First-principles data

When the S_Ge–Oᵢ center in diamond-cubic Ge (Fd-3m) (at the measured lattice, charge 0, C1 symmetry, local vibrational mode: the 4th highest of 4) is calculated with DFT (r2SCAN), the harmonic vibrational frequency is 311 cm^-1 and the harmonic LVM frequency with the defect's S as S-34 instead of S-32 is 308 cm^-1.
When the N_O–Si_In center in c-In₂O₃ (charge +3, C1 symmetry, atom: the defect's N, with 1 O and 1 Si as neighbours) is calculated with DFT (r2SCAN), the highest single-atom vibrational wavenumber with all other atoms frozen is 827 cm^-1, the second-highest vibrational wavenumber from the single-atom partial Hessian (all other atoms frozen) is 615 cm^-1 and the Einstein wavenumber along the softest principal axis (all other atoms fixed) is 267 cm^-1.
When the second intermediate in the aqueous cleavage of the Si-O bond of SiF3-OSi(OH)2F (a cluster model of SiO2) by acid hydrolysis with H3O⁺ (3 further explicit waters, etchant at 1 mol/L, associative path; at this point: adduct) is calculated with B3LYP-D4/C-PCM, the length of the Si–O bond to the leaving group is 1.657 Å.
When a C atom (in CH3; bonded to 3 H, and to 3 Mo of the surface) of the adsorbed product of the step SiMe3* → SiMe2* + Me* (earlier: SiMe3(NMe2) dissociates at its bond to NMe2) on clean Mo(110) surface (adsorbate coverage of 0.89 per nm²) is calculated with r2SCAN+rVV10 (remark: the product may have lower forms), the minimum C–H bond length is 1.11 Å, the longest C–H bond is 1.12 Å, the minimum C–Mo bond distance to the substrate is 2.25 Å, the max. C-Mo bond length (adsorbate-substrate) is 2.46 Å and the Δz above the uppermost heavy atom of the adsorbate-free surface is 1.8 Å.
We ran optB88-vdW//rev-vdW-DF2 on the dissociation of adsorbed CH₃CH₂CH into adsorbed CH₃CH₂C and H on Rh(211) (remark: not checked against measurements) and found that its ΔE_rxn (species adsorbed separately) is -0.50 eV.
We ran PBEsol on r2SCAN+rVV10 geometries on an unsupported (01-12) slab of corundum-type α-Al₂O₃ (space group R-3c) containing 14 cation layers (Miller indices referred to a 4.8 × 4.8 × 13.0 Å cell, clean surface) (remark: not checked against measurements) and found that its surface energy σ (mean of both faces) is 1.83 J m⁻², its energy relative to the bulk α (corundum, R-3c) phase is 198.7 meV per cation and its abs(E_vac(top face) − E_vac(bottom face)) is 0.00 eV.
When the gas-phase dissociative electron attachment e⁻ + TiCl4(CO) → TiCl3(CO) + Cl⁻ is calculated with ωB97M-V//ωB97X-D3(BJ) (remark: not checked against measurements), the thermodynamic threshold energy at 0 K is -0.46 eV.
We ran r2SCAN+rVV10 on the reaction H* + H* → H2(g) (recombinative desorption; both atoms leave one Ge atom) with both atoms from the first of two neighbouring top atoms that aren't dimerised (GeH-H and GeH-H) on Si(001)-(2×1)-H surface (2.36 nm² slab cell) (remark: this method missed its lab check on barriers) and found that its E_a is 1.67 eV and its activation energy of the reverse reaction starting from the adsorbed products is 0.52 eV.